Q: What does MS-B86bl give for PtNi$_5$ (space group #187) (-1.5% biaxial strain in the (0001) plane)?
A: The magnetization M is 0.7 μB per atom.

Task: estimate the LDA result for MnZn$_3$Te$_4$ (space group #111) (+0.8% biaxial strain in the (110) plane).
Answer: magnetization M 0.0 μB per atom

Q: What does PBEsol give for CrTiSi$_3$C$_5$ (space group #156) (+1% biaxial strain in the (0001) plane, other dimensions held)?
A: The magnetization M is 0.2 μB per atom.

Q: What does PBEsol give for GaCoF$_6$ (space group #148)?
A: The magnetization M is 0.5 μB per atom.